## C$_2$H$_6$IP (space group Pbca, orthorhombic)
HSE06+D3 results
theoretical electronic band gap: 4.1 eV

## Cs$_2$BaPb$_2$Te$_4$ (space group C2/m, monoclinic), +2.4% shear strain between [001] and [010]
evGW0@r²SCAN results
theoretical electronic band gap: 1.6 eV

## Ti$_5$Co$_2$ (space group C2/c, monoclinic), at 10 GPa
HSE06 results
theoretical electronic band gap: 0.0 eV

## Fe$_2$NiSn (space group P4/mmm, tetragonal), on the lattice of Ir2NiSn
PBEsol results
theoretical electronic band gap: 0.0 eV

## K$_4$Cu$_2$AsSb (space group Amm2, orthorhombic), -1% uniaxial strain along [100]
DD-RSH-CAM results
theoretical electronic band gap: 2.0 eV

## Nb3Mn5Co3Al (space group P3m1)
HSE06 results
theoretical electronic band gap: 0.0 eV

## C$_6$H$_9$N$_3$S$_2$ (space group P2$_1$, monoclinic), at 1 GPa
GW (G₀W₀@r²SCAN) results
theoretical electronic band gap: 3.7 eV

## C$_3$H$_3$BrN$_2$O$_3$ (space group P2$_1$/m, monoclinic), +0.5% biaxial strain in the (001) plane
HSE06+D3 results
theoretical electronic band gap: 4.3 eV

## Zr$_2$S (space group P6$_3$/mmc, hexagonal), at 2.5 GPa
GFN1-xTB (tight binding) results
theoretical electronic band gap: 0.0 eV

## Na$_3$Ag$_3$As$_2$ (space group R-3m, rhombohedral)
SCAN results
theoretical electronic band gap: 0.5 eV

## CdGaBiSe (space group R3m, rhombohedral)
M06-SX results
theoretical electronic band gap: 0.0 eV

## In$_3$Al$_2$PSb$_4$ (space group C2, monoclinic)
SCAN results
theoretical electronic band gap: 0.6 eV

## Na2ScRuO6 (space group No. 139)
rev-vdW-DF2 results
theoretical electronic band gap: 0.0 eV

## In$_2$Ga$_5$PSb$_6$ (space group R3m, rhombohedral), at 1 GPa
HSE06 results
theoretical electronic band gap: 0.0 eV

## Pd$_6$NiBi (space group P4/mmm, tetragonal)
MS-B86bl results
theoretical electronic band gap: 0.0 eV

## Ta$_3$Ti$_5$ (space group R32, rhombohedral), on the lattice of Ta3W5
r²SCAN results
theoretical electronic band gap: 0.0 eV